DFT results

Compound & Space group & Method & Remark & Energy of mixing from Cs2KIrBr6 and Rb2KIrBr6 in the Fm-3m structure [meV/atom] \\
\hline
CsRbKIrBr6 & F-43m & PBE0-1/3 & doubtful: the cell and its end members may not have kept one structure & 0.323 \\